First-principles data

Within r2SCAN+rVV10, As2BiS4 [P1] is found to have a stiffness matrix element C11 of 47.9 GPa, a stiffness matrix element C12 of 18.1 GPa, a stiffness matrix element C13 of 19.4 GPa, a stiffness matrix element C22 of 34.7 GPa, a stiffness matrix element C23 of 17.0 GPa and a stiffness matrix element C33 of 41.3 GPa.

Within DFT-r2SCAN, FeNi2Al3 [P4/mmm] is found to have a stiffness matrix element C11 of 244 GPa, a stiffness matrix element C12 of 133 GPa, a stiffness matrix element C13 of 106 GPa, a stiffness matrix element C33 of 243 GPa, a stiffness matrix element C44 of 133 GPa and a stiffness matrix element C66 of 143 GPa.

Within DFT-r2SCAN, MnIrSi [P-62m] is found to have a stiffness matrix element C11 of 351 GPa, a stiffness matrix element C12 of 150 GPa, a stiffness matrix element C13 of 141 GPa, a stiffness matrix element C33 of 262 GPa and a stiffness matrix element C44 of 102 GPa.

AlCd2LiTe4 [I-4] was studied in r2SCAN+rVV10, where its stiffness matrix element C16 equals -0.4 GPa.